## fluorinated β-Ga₂O₃ (010) surface with an F coverage of 11.6 nm⁻², reaction Ga* + F* + Al(CH3)3(g) → Ga(CH3)* + AlF(CH3)2(g) at a top Ga atom (originally bonded to 3 F and 2 O), 1.37 nm^2 surface supercell
r2SCAN+rVV10 results
remark: not checked against measurements; the surface is metastable, as it has a lower form
ligand-uptake reaction energy: -1.11 eV

## InP (F-43m) with Ge replacing 3.12% of the P atoms (6.1×10²⁰ cm⁻³), periodic dopant array, charge state q = 0, cell fixed to the undoped r2SCAN+rVV10 lattice, no SOC
LAK on r2SCAN geometries results
remark: not checked against measurements
calculated intrinsic band gap of the host material: 1.605 eV

## Ru (space group P63/mmc), interstitial F at the I1 stacking fault on (0001)
PBEsol on r2SCAN geometries results
remark: not checked against measurements
segregation energy for the most stable site in the planar fault, with negative values meaning binding: -1.328 eV

## one Cd atom on a free-standing octahedral (1T) PtSe₂ monolayer missing one Se atom from its upper face, at the highest point of the minimum-energy path through the sheet
r2SCAN+rVV10 results
deformation energy, E_def, of the 2D sheet: 4.85 eV

## Fe–Sb pair (neutral atoms, isolated), energies in the center-of-mass system, collision at zero impact parameter, lowest state found
scalar-relativistic LDA results
remark: not checked against measurements
internuclear separation at closest approach for E = 1 eV: 1.782 Å
internuclear separation at closest approach for E = 3 eV: 1.709 Å
internuclear separation at closest approach for E = 10 eV: 1.560 Å
internuclear separation at closest approach for E = 30 eV: 1.357 Å
internuclear separation at closest approach for E = 100 eV: 1.098 Å
internuclear separation at closest approach for E = 300 eV: 0.854 Å

## reaction 2 MoO2Cl2(g) → Mo(s) + MoCl4(g) + 2 O2(g)
RPBE//rev-vdW-DF2 results
remark: this method missed its lab check, putting depositions too far uphill
E_elec(products) − E_elec(reactants): 10.24 eV
free energy change of the reaction at 200 °C, 1 bar of each gas: 9.50 eV
free energy change of the reaction at 300 °C, 1 bar of each gas: 9.35 eV
free energy change of the reaction at 400 °C, 1 bar of each gas: 9.21 eV

## initially clean diamond(100)-(2×1) with symmetric dimers after adsorption of 15.8 H atoms per nm², 1.01 nm^2 surface supercell
r2SCAN+rVV10 results
remark: r2SCAN+rVV10's magnetism here may be an artefact; this method missed its lab check on level shifts
change in the vacuum level from the unmodified surface, with potentials aligned deep in the slab: -2.62 eV

## MgO (space group Fm-3m), C on O's site, charge 0, spin 1, about D3d symmetry, nucleus: Mg with 5 O at 2.04 to 2.14 Å and 1 C at 2.18 Å, 2.18 Å from the atom with the most spin, mean of 6 alike
r2SCAN on HSE06 geometries results
remark: the isotropic part lacks core polarization
isotropic part of the ²⁵Mg hyperfine tensor: -3.42 MHz
²⁵Mg axial hyperfine parameter b (A∥ = a + 2b): -1.01 MHz

## Al at the Σ3(111)[11̄0] coherent twin boundary in fcc Rh, substitutional solute on the Rh site, 5.33 atoms nm⁻²
r2SCAN results
shortest aluminum-rhodium distance: 2.66 Å
Bader charge of the Al solute: 2.11 e
solute-induced expansion normal to the boundary (relative to the clean boundary): -0.01 Å

## reaction MoH2Cp2(g) + 2 SiH4(g) → MoSi2(s) + 5 C2H2(g) + 5 H2(g)
optB88-vdW//rev-vdW-DF2 results
remark: this method missed its lab check, putting depositions too far uphill
E_elec(products) − E_elec(reactants): 8.99 eV
free energy change of the reaction at 200 °C, 1 bar of each gas: 3.56 eV
free energy change of the reaction at 300 °C, 1 bar of each gas: 2.56 eV
free energy change of the reaction at 400 °C, 1 bar of each gas: 1.53 eV

## wz-Al₀.₆₇Sc₀.₃₃N:Ca,Hf with 2.08% Ca and 2.08% Hf as percentages of all cation sites, zero stress, single Al₃₀Sc₁₆HfCaN₄₈ SQS, homogeneous polarization switching via the nonpolar h-BN-like phase
r2SCAN+rVV10 results
remark: not checked against measurements
ferroelectric switching barrier: 76.3 meV per formula unit
total energy change on polarization reversal with the dopant configuration frozen: 7.6 meV per formula unit
spontaneous polarization Ps (half the switched charge along c): 106.6 μC/cm2

## polar orthorhombic (Pca21) ZrO2 with Ba on 6.25% of the cation sites and compensating vacancies on 3.12% of the O sites, (111) film at 0% biaxial strain, one quasi-random Zr30Ba2O62 cell, single domain, axis 1 the long one and 3 along the polarization as counted from fluorite
LDA results
remark: not checked against measurements
stiffness coefficient C11: 358 GPa
stiffness coefficient C22: 315 GPa
stiffness coefficient C33: 320 GPa
stiffness coefficient C23: 105 GPa
stiffness coefficient C13: 115 GPa
stiffness coefficient C12: 141 GPa

## Hf₀.₅Zr₀.₅O₂ (polar orthorhombic, Pca2_1) co-doped with Gd on 6.25% and Ge on 3.12% of cation sites, with charge-compensating vacancies on 1.56% of the O sublattice, zero stress, one Zr₁₅Hf₁₄Gd₂GeO₆₃ SQS supercell, coherent switching, oxygen moving across the cation planes, Pbcm pathway
r2SCAN+rVV10 results
remark: this method missed its lab check; real films switch at far lower fields
intrinsic Ec from the steepest slope of the path (forward): 19.9 MV/cm
homogeneous-switching coercive field from the path's steepest slope, backward: 17.9 MV/cm

## δ-Al₃Ni₂
LAK results
remark: not checked against measurements
(ρ₀λ)_a, constant mean free path: 12.7 ×10⁻¹⁶ Ω m²
c-axis ρ₀λ figure of merit in the constant-mean-free-path approximation: 21.5 ×10⁻¹⁶ Ω m²
direction-averaged ρ₀λ product (constant mean free path approximation): 14.7 ×10⁻¹⁶ Ω m²

## surface dissociation step AlClI₃* + * → AlClI₂* + I* on Al/Ir-terminated IrAl(110)
harmonic transition-state theory on r2SCAN+rVV10//rev-vdW-DF2 results
remark: the same calculation in rev-vdW-DF2 missed its lab check on barriers; a bond is so stretched that an adsorbate may be little more than its pieces; the saddle has no imaginary mode on a rigid slab; further bonds break past the saddle
200 °C forward rate constant, log10(k/s⁻¹): 11.7
300 °C forward rate constant, log10(k/s⁻¹): 11.8
400 °C forward rate constant, log10(k/s⁻¹): 11.9

## clean Si(001)-2×1 at an in-plane strain of +1.5%, reaction Ge (adatom) + Si (top layer) → Ge (top layer) + Si (adatom) (an adatom's exchange into the top layer), periodic surface cell, 2.44 nm²
HSE06-D3(BJ)//r2SCAN+rVV10 results
remark: not checked against measurements; a bare dimer is flat rather than buckled in some state; a spin crossing wasn't calculated; its electronic state is in doubt; on this stretched face a flat dimer may be lower
barrier height with respect to an intermediate: 1.42 eV
reverse reaction barrier: 1.06 eV
max(Ej − Ei) over all states i and later states j of the reaction path: 1.42 eV